Simulation summary

formula & space group & system & method & result \\
\hline
TlScCl2F4 & C2/m & - & PET-MAD-S 1.6 (machine-learned potential) & G$_{Hill}$ 18.84 GPa; E$_{Hill}$ 45.63 GPa; Voigt-Reuss-Hill Poisson ratio ν$_{VRH}$ 0.211; longitudinal wave velocity of the polycrystalline aggregate 3.343 km s⁻¹; shear sound speed (polycrystalline) 2.023 km s⁻¹; Debye temperature (elastic) 254.7 K \\
TiGeAs & P4/nmm, tetragonal & - & r2SCAN & ρ$_{ph}$(300 K) in the ab plane 16.98 μΩ-cm; phonon resistivity ρ$_{ph}$ parallel to c at T = 300 K 105.9 μΩ-cm; electron-phonon coupling parameter 0.506; electron mean free path (EMFP) at 300 K 7.538 nm \\
TiPd6In & P4/mmm & - & r2SCAN & volume per atom 15.4 A^3/atom \\
Rh$_2$PdAl & P4/mmm, tetragonal & - & PBEsol+DMFT & largest persistent d-electron local moment in the paramagnet 0.090 Bohr magnetons; largest unscreened (instantaneous) d-shell local moment 1.211 Bohr magnetons; quasi-particle mass in units of the bare band mass 1.172 \\
TiSSe & P-3m1, trigonal & - & rVV10 & E$_f$ -1.27 eV per atom \\
CuBO$_2$ & C2/m, monoclinic & - & N12 & calculated band-gap energy 2.19 eV \\
Ga6P4AsSb & P3m1 & - & HISS & calculated band-gap energy 0.61 eV \\
griceite (lithium fluoride) & - & biaxially strained by +1.6% in the (110) plane & PET-OMat-S (machine-learned potential) & E(ε) − E(0) 1.893 meV atom⁻¹; average in-plane stress (σ$_{xx}$ + σ$_{yy}$)/2 (tensile > 0) 2.284 GPa \\